SiH₃Cl adsorbate on the NiSi(111) slab with mixed Ni–Si termination and a pre-existing adlayer of 1.7 CH₂CHCH₂ units per nm², cell cross-section 1.16 nm^2 / RPBE//rev-vdW-DF2 (remark: the same calculation in rev-vdW-DF2 missed its lab check on clean surfaces; it binds differently on the clean surface) / ΔE_ads relative to the clean surface (positive = weaker adsorption) 0.05 eV
1,3-cyclohexadiene on Mo(110) at a precoverage of 10.7×10¹⁴ CO cm⁻², 1.12 nm² cell, chd: 1,3-cyclohexadiene / rev-vdW-DF2 (remark: this method missed its lab check on clean surfaces; it binds differently on the clean surface) / ΔE_ads relative to the clean surface (positive = weaker adsorption) 2.11 eV
HCHO adsorbed on Ru(0001) precovered with 1.3 dmbd per nm², 1.59 nm² cell, dmbd: 2,3-dimethylbutadiene / rev-vdW-DF2 (remark: this method missed its lab check on clean surfaces; the clean surface's cell may differ in width) / ΔE_ads relative to the clean surface (positive = weaker adsorption) -0.08 eV
CH₃OH adsorbed on Ir(211) precovered with 1.6 hfac per nm², 1.82 nm² cell, hfac: hexafluoroacetylacetonate / r²SCAN+rVV10//rev-vdW-DF2 (remark: the same calculation in rev-vdW-DF2 missed its lab check on clean surfaces; the clean surface's cell may differ in width) / ΔE_ads relative to the clean surface (positive = weaker adsorption) -0.64 eV
MoCl₄ adsorbate on the Si termination of Mo₃Si(110) with an existing N(CH₃)₂ adlayer (3.7 N(CH₃)₂ nm⁻²), cell cross-section 1.35 nm^2 / optB88-vdW//rev-vdW-DF2 (remark: the same calculation in rev-vdW-DF2 missed its lab check on clean surfaces; the layer rearranges into a higher form than its reference, and a lower one may exist; it may split as it lands; the search may have missed a lower arrangement of the layer) / ΔE_ads relative to the clean surface (positive = weaker adsorption) 0.44 eV
AlCl3 adsorbed on Al/Sc-terminated Al3Sc(111) precovered with 2.5 acac per nm², 2.03 nm² cell, acac: acetylacetonate / optB88-vdW//rev-vdW-DF2 (remark: the same calculation in rev-vdW-DF2 missed its lab check on clean surfaces; the layer rearranges into a higher form than its reference, and a lower one may exist; the clean surface's cell may differ in width) / ΔE_ads relative to the clean surface (positive = weaker adsorption) -0.21 eV
RhCl(PF₃)₂ on Al/Rh(211) at an Al precoverage of 5.6 atoms/nm², cell cross-section 1.78 nm^2 / rev-vdW-DF2 (remark: this method missed its lab check on clean surfaces; an adsorbed state may be short-lived; it may split as it lands; a bond is so stretched that an adsorbate may be little more than its pieces; the clean surface was searched harder than the layer) / ΔE_ads relative to the clean surface (positive = weaker adsorption) 0.36 eV
RuCl₂(CO)₃ adsorbed on Al-terminated RuAl(100) precovered with 3.7 Cl per nm², cell cross-section 1.07 nm^2 / RPBE//rev-vdW-DF2 (remark: the same calculation in rev-vdW-DF2 missed its lab check on clean surfaces; an adsorbed state may be short-lived; it may split as it lands; the search may have missed a lower arrangement of the layer) / ΔE_ads relative to the clean surface (positive = weaker adsorption) 0.98 eV
Si2H6 adsorbed on Si-terminated tetragonal MoSi2(112) precovered with 3.6 (Cp) per nm², 1.65 nm² cell / rev-vdW-DF2 (remark: this method missed its lab check on clean surfaces; the search may have missed a lower arrangement of the layer; the clean surface's cell may differ in width) / ΔE_ads relative to the clean surface (positive = weaker adsorption) 0.06 eV
WO2Cl2 adsorbed on Si-terminated tetragonal WSi2(112) precovered with 4.8 CH3 per nm², 1.24 nm² cell / rev-vdW-DF2 (remark: this method missed its lab check on clean surfaces; the surface itself rearranges; the layer rearranges into a higher form than its reference, and a lower one may exist; it may split as it lands) / ΔE_ads relative to the clean surface (positive = weaker adsorption) 1.80 eV
SiH₄ adsorbed on the Si-terminated (011) surface of MnP-type RhSi (axes b < a < c) with 8.8 Cl per nm² adsorbed beforehand, cell cross-section 1.58 nm^2 / rev-vdW-DF2 (remark: this method missed its lab check on clean surfaces; it binds differently on the clean surface) / ΔE_ads relative to the clean surface (positive = weaker adsorption) 0.23 eV
Al(CH₃)₂Cl adsorbate on the Al termination of Al₃Ti(110) with an existing CH₃CH(CH₃)O adlayer (3.6 CH₃CH(CH₃)O nm⁻²), cell cross-section 1.4 nm^2 / RPBE//rev-vdW-DF2 (remark: the same calculation in rev-vdW-DF2 missed its lab check on clean surfaces; the layer rearranges into a higher form than its reference, and a lower one may exist; an adsorbed state may be short-lived; an adsorbate has partly split; it binds differently on the clean surface) / ΔE_ads relative to the clean surface (positive = weaker adsorption) 0.93 eV
adsorbed Rh(CH₂CHCH) on RhAl(110) (mixed Al/Rh termination, Al precoverage 11.9 nm⁻²), cell cross-section 1.01 nm^2 / RPBE//rev-vdW-DF2 (remark: the same calculation in rev-vdW-DF2 missed its lab check on clean surfaces; it binds differently on the clean surface) / ΔE_ads relative to the clean surface (positive = weaker adsorption) -2.40 eV
Co(Me-amd)2 adsorbed on Co/Si-terminated CoSi(100) precovered with 6.4 Cl per nm², 1.56 nm² cell, Me-amd: N,N'-dimethylacetamidinate / optB88-vdW//rev-vdW-DF2 (remark: the same calculation in rev-vdW-DF2 missed its lab check on clean surfaces) / ΔE_ads relative to the clean surface (positive = weaker adsorption) 2.01 eV
AlH(CH3)2 adsorbed on Al/Ir-terminated IrAl(110) precovered with 2.9 CH2CHCH2 per nm², 1.02 nm² cell / optB88-vdW//rev-vdW-DF2 (remark: the same calculation in rev-vdW-DF2 missed its lab check on clean surfaces; a bond is so stretched that an adsorbate may be little more than its pieces; it may split as it lands) / ΔE_ads relative to the clean surface (positive = weaker adsorption) -0.03 eV
OH adsorbate on the Si termination of CoSi₂(111) with an existing SiCl adlayer (5.4 SiCl nm⁻²), cell cross-section 1.12 nm^2 / RPBE//rev-vdW-DF2 (remark: the same calculation in rev-vdW-DF2 missed its lab check on clean surfaces) / ΔE_ads relative to the clean surface (positive = weaker adsorption) 0.01 eV
SiCl₄/Si-covered δ-Ni₂Si(100) (b < a < c, Ni-terminated, 13.4 Si/nm²), cell cross-section 1.05 nm^2 / r²SCAN+rVV10//rev-vdW-DF2 (remark: the same calculation in rev-vdW-DF2 missed its lab check on clean surfaces; it binds differently on the clean surface) / ΔE_ads relative to the clean surface (positive = weaker adsorption) 0.70 eV
SiH3N(CH3)2 adsorbed on Ru/Si-terminated CsCl-type RuSi(110) precovered with 14.4 Si per nm², 0.97 nm² cell / optB88-vdW//rev-vdW-DF2 (remark: the same calculation in rev-vdW-DF2 missed its lab check on clean surfaces; it may split as it lands; it binds differently on the clean surface) / ΔE_ads relative to the clean surface (positive = weaker adsorption) 1.20 eV
SiH₃N(CH₃)₂ adsorbed on the Si-terminated (111) face of C54-type TiSi₂ after preadsorption of 10.3 Cl atoms per nm², cell cross-section 1.36 nm^2 / optB88-vdW//rev-vdW-DF2 (remark: the same calculation in rev-vdW-DF2 missed its lab check on clean surfaces; the surface itself rearranges; the layer rearranges into a lower form than its reference; it may split as it lands; an adsorbed state may be short-lived; the layer has a lower arrangement that the search missed; may include a further rebuilding of the surface; it binds differently on the clean surface) / ΔE_ads relative to the clean surface (positive = weaker adsorption) 0.34 eV
SiH2I2 adsorbed on Si-terminated IrSi(011) (axes b < a < c) precovered with 4.4 PF3 per nm², cell cross-section 1.57 nm^2 / RPBE//rev-vdW-DF2 (remark: the same calculation in rev-vdW-DF2 missed its lab check on clean surfaces; an adsorbed state may be short-lived; it may split as it lands; it binds differently on the clean surface) / ΔE_ads relative to the clean surface (positive = weaker adsorption) -0.05 eV
atomic H adsorbed on Al-terminated θ-CuAl2(001) precovered with 3.8 (Cp) per nm², cell cross-section 1.83 nm^2 / RPBE//rev-vdW-DF2 (remark: the same calculation in rev-vdW-DF2 missed its lab check on clean surfaces; the surface itself rearranges; the search may have missed a lower arrangement of the layer; the clean surface's cell may differ in width) / ΔE_ads relative to the clean surface (positive = weaker adsorption) -0.03 eV
Ni(CH₂CHCH₂)₂ adsorbate on the NiAl(110) slab with mixed Al–Ni termination and a pre-existing adlayer of 6.4 CH₃ units per nm², cell cross-section 0.94 nm^2 / rev-vdW-DF2 (remark: this method missed its lab check on clean surfaces; it binds differently on the clean surface) / ΔE_ads relative to the clean surface (positive = weaker adsorption) 0.38 eV